DFT results

According to HSE, CaMg2Al6C6 in P-31m (remark: doubtful: it includes the strain energy of another functional's geometry) has a ΔE_mix vs. P-3m1 MgAl2C2 and P-3m1 CaAl2C2 of 19.62 meV per atom.